Compound, Symmetry, System, Functional, Remark, Result
Fe₂GaAl, No. 225, "neutral point defect Fe_Al, 32-atom supercell", r²SCAN, -, density of states N(E) averaged over approximately EF ± 0.4 eV 0.949 states/eV per atom; spin polarisation near the Fermi level -64.56 %; total spin moment ms of the cell 37.3 μB; highest spin magnetic moment among all atomic sites 2.836 μB
BaIrGaO₆, No. 149, "(112̄0) surface, 5.2 Å thick", HSE06, -, calculated smallest direct gap 2.082 eV
PbCd₅S₃Te₃, No. 8, -, HSE06, -, calculated largest energy gap near the Fermi level 1.677 eV; calculated occupied-unoccupied gap 1.677 eV
Hf₂CoGe₂, No. 127, -, PBEsol, -, lowest Γ-point phonon frequency excluding acoustic modes (imaginary reported as negative) 65.14 cm⁻¹
Co₃PdNi₄, No. 6, -, HSE06, "doubtful: the cells may be in different spin or electronic states, so their differences needn't come from the stated change", density of states N(E) averaged over approximately EF ± 0.4 eV 0.293 states/eV per atom; spin polarisation near the Fermi level -28.47 %; highest spin magnetic moment among all atomic sites 2.123 μB
Ca₆ZnGa, No. 139, "(100) surface, 13.1 Å thick", r²SCAN, -, density of states N(E) averaged over approximately EF ± 0.2 eV 0.843 states/eV per atom
magnesium orthovanadate (Mg₃V₂O₈), No. 166, "point defect S_O (3-fold site), 1-in-32 replacement", r²SCAN, -, substitution energy E_sub 3.7 eV
Sr₄S₃, No. 166, "(101̄1) surface, 10.9 Å thick", MS0, -, density of states N(E) averaged over approximately EF ± 0.2 eV 0.266 states/eV per atom
CaRhSb2, P4/nmm, -, r2SCAN+rVV10, -, calculated bandgap 0.0 eV
Sc₈Pt₆SnGe, No. 42, -, PBEsol, -, density of states N(E) averaged over approximately EF ± 0.4 eV 0.673 states/eV per atom; excess enthalpy over a mechanical mixture of Pmm2 Sc₄Pt₃Ge and Pmm2 Sc₄Pt₃Sn 4.538 meV atom⁻¹
Ba₃LaTe₄, No. 65, -, PBEsol, -, density of states N(E) averaged over approximately EF ± 0.4 eV 0.373 states/eV per atom
V₃Mo₂Rh, No. 123, -, HSE12, -, density of states N(E) averaged over approximately EF ± 0.2 eV 0.379 states/eV per atom
Sc₂VAlO₆, No. 146, "point defect Zn_Al, 1-in-4 replacement", r²SCAN, -, total spin moment ms of the cell 7 μB; highest spin magnetic moment among all atomic sites 1.586 μB
Ca2Mg3Zn, R-3m, "In substituting for Zn, 1 in 4", LDA, doubtful: it includes the strain energy of another functional's geometry, substitution energy E_sub -0.9 eV
ScPt5Si, P4/mmm, -, HSE06, -, density of states N(E) averaged over approximately EF ± 0.4 eV 0.249 states/eV per atom
TbHg, No. 221, "(110) surface, 5.2 Å thick", PBEsol, -, mean nearest-neighbour distance 3.097 Å; extent of the slab's atomic coordinates along the surface normal 2.686 Å; separation of the closest pair of atoms 3.097 Å
InGaAl4N2P4, Cm, -, PBEsol, doubtful, εs 13
Sr₃RuC₄, No. 12, "(010) surface, 5.6 Å thick", HSE06, -, density of states N(E) averaged over approximately EF ± 0.2 eV 0.309 states/eV per atom
potassium hydrosulfide (KHS), No. 63, "point defect Sb_S, 1-in-8 replacement", BEEF-vdW, -, total spin moment ms of the cell 1 μB; highest spin magnetic moment among all atomic sites 0.309 μB
FeBi₂SnO₆, No. 14, -, PBEsol, -, mean atomic volume 13 A^3/atom
NbMo₄CuAl₂, No. 6, -, PBEsol, -, density of states N(E) averaged over approximately EF ± 0.4 eV 0.615 states/eV per atom
Cu₂InAlTe₄, No. 82, "(100) surface, 15.2 Å thick", PET-OMat-S (machine-learned potential), -, surface energy per unit area 0.5 J m⁻²
InAlAsSb, No. 160, "(112̄0) surface, 8.6 Å thick", r²SCAN, -, CBM depth below vacuum 3.9 eV
Mg2Ge, P31m, "neutral H interstitial, 27-atom cell", HSE06, -, density of states N(E) averaged over approximately EF ± 0.4 eV 0.148 states/eV per atom
ZrFe₃B₂, No. 191, "point defect S_B, 1-in-12 replacement", PBEsol, -, density of states N(E) averaged over approximately EF ± 0.4 eV 0.851 states/eV per atom; spin polarisation near the Fermi level -35.82 %; total spin moment ms of the cell 12.8 μB; highest spin magnetic moment among all atomic sites 0.851 μB
Sr₂Pd₄Ga₃Al, No. 115, "neutral point defect Pd_Ga (4-fold site), pure-element reservoirs, 40-atom supercell", HSE06, doubtful: it includes the strain energy of another functional's geometry, defect formation enthalpy ΔHf 0.2 eV
B₄NP₂As, No. 8, -, PBEsol, -, bulk modulus B 175 GPa
Hf₂VC₃, No. 139, "(110) surface, 9.0 Å thick", optB88-vdW, doubtful: it includes the strain energy of another functional's geometry, surface energy per unit area 1.6 J m⁻²
Mg₃Y₃PdCuAl, No. 143, "neutral point defect Yᵢ, 27-atom supercell", PBEsol, -, density of states N(E) averaged over approximately EF ± 0.4 eV 0.648 states/eV per atom
HfZrCS, No. 187, "point defect Ge_C, 1-in-8 replacement", HSE06, -, density of states N(E) averaged over approximately EF ± 0.4 eV 0.189 states/eV per atom
Ba2LuScAu2Te6, C2/m, -, r2SCAN0, -, calculated bandgap 1.9 eV
GaB2P2Sb, P3m1, "(11-20) surface, 3.6 Å film", LDA, doubtful: it includes the strain energy of another functional's geometry, surface energy per unit area 0.8 J m⁻²